Simulation summary

PET-OMat-S (machine-learned potential) run on BaPtTeS₆ (P3̄1c) finished: GH = 15.71 GPa, Young's modulus (Voigt–Reuss–Hill average) = 42.04 GPa, highest Γ-point phonon frequency of the simulation cell = 361.4 cm^-1, E − E(P312 ordering) = 0.127 meV per atom, polycrystalline Poisson's ratio ν (Hill average) = 0.338, vL (polycrystal) = 3.813 km s⁻¹
r2SCAN+D3(BJ) run on α-tetrathiafulvalene (C₆H₄S₄) (P2₁/c), +0.5% biaxial strain in the (001) plane finished: hole effective mass (harmonic mean over directions) = 2.117 m0
DD-RSH-CAM run on C₆H₁₂O₂ (P1̄) finished: calculated direct band gap = 10.79 eV
DFT-HSE06 run on CaSb₂RuO₆ (R3), -1.5% uniaxial strain along [0001] finished: volume = 15.4 Å³/atom
SevenNet-l3i5 (machine-learned potential) run on CrMnCo₄Al₂ (P4/mmm) finished: incompressibility = 215 GPa
optB88-vdW run on CrV₂WN₄ (P6̄m2), -3% uniaxial strain along [0001] finished: electronic density of states near the Fermi level (within about 0.2 eV) = 0.535 states/eV per atom
DFT-PBEsol run on ZnPbSeTe (P3m1) finished: hole effective mass (harmonic mean over directions) = 0.345 m0
DFT-PBEsol run on Pd5Mn2Sb (I4/mmm) (remark: not the ground state) finished: electronic density of states near the Fermi level (within about 0.2 eV) = 0.514 states/eV per atom, spin polarization near EF = -0.25 %, GH = 53.91 GPa, Young's modulus (Voigt–Reuss–Hill average) = 145.8 GPa, elastic stiffness c11 = 217.9 GPa, elastic stiffness c12 = 132.4 GPa
DFT-r2SCAN run on LuScMn₄C₄ (F222), +2.4% biaxial strain in the (001) plane finished: volume = 11.1 Å³/atom
DFT-PBEsol run on RuPt₂AgIr₄ (R3̄m) finished: formation energy from the elements = 0.55 eV/atom
PET-MAD-S 1.6 (machine-learned potential) run on La₄AsTe₃ (Cmmm) (remark: without LO-TO splitting) finished: ω_max(Γ) = 157 cm^-1
DFT-HSE06 run on La3Cu2Cd4 (C2/m) finished: calculated energy band gap = 0.00 eV
DFT-HSE06 run on CdHfN2 (P3m1) finished: volume = 13.6 Å³/atom
SevenNet-l3i5 (machine-learned potential) run on CdCoF₅ (Immm) (remark: without LO-TO splitting) finished: ω_max(Γ) = 527 cm^-1
DFT-PBEsol run on VIrCoGe (P4mm) finished: formation energy from the elements = -0.17 eV/atom
DFT-r2SCAN run on HfNbSi₄C₆ (Cm) finished: formation energy from the elements = -0.10 eV/atom
DFT-PBEsol run on Al₃N₂As (I4̄m2), +0.75% biaxial strain in the (001) plane (remark: without LO-TO splitting) finished: ω_max(Γ) = 611 cm^-1
DFT (LDA) run on Ca₅BiPO₂ (Cm) (remark: doubtful: it includes the strain energy of another functional's geometry) finished: formation energy from the elements = -1.99 eV/atom
SCAN run on Ti2WCo6Ni3 (R3m) finished: electronic density of states near the Fermi level (within about 0.4 eV) = 0.816 states/eV per atom
MACE-MPA-0 (machine-learned potential) run on Pt₂Ni₂GeSi (P4mm) finished: volume = 13.4 Å³/atom
rev-vdW-DF2 run on NbMo₃Se₇Te (P3m1) finished: volume = 21.4 Å³/atom
HSE06+D3(BJ) run on C₄H₂₀B₄Br₂N₂O₆ (P1̄), at 3 GPa (remark: doubtful) finished: hole effective mass (harmonic mean over directions) = 3.362 m0
vdW-DF-cx run on CoSnF₆ (I4/m), spins ferromagnetic (remark: doubtful: the run may have ended in a false, metastable or unconverged electronic or spin state) finished: electronic density of states near the Fermi level (within about 0.4 eV) = 0.526 states/eV per atom, spin polarization near EF = -100 %
optB86b-vdW run on TiNb₄C₄ (I4/m), -1% uniaxial strain along [110] finished: electronic density of states near the Fermi level (within about 0.2 eV) = 0.471 states/eV per atom